{"compound": "LiAlGeSe4", "space_group": "#82", "method": "r²SCAN+rVV10", "magnetic moment [μB per atom]": 0.00}
{"compound": "Na3AsS4", "space_group": "#31", "method": "PBEsol", "least principal strain coefficient in a field along the polar axis [pC/N]": -20.9, "largest coupling of a shear thickness vibration [%]": 10.9, "largest transverse coefficient e31,f of a clamped film [C/m²]": 0.45, "largest harvesting figure e31,f²/ε [GPa]": 2.5}
{"compound": "La2YbPd2", "space_group": "Cmmm", "method": "PBEsol", "resistivity at 300 K of a square wire 8 nm wide [μΩ cm]": 53.6}
{"compound": "Ta8Ni8GeSi7", "space_group": "#6", "method": "r²SCAN", "bulk modulus [GPa]": 216}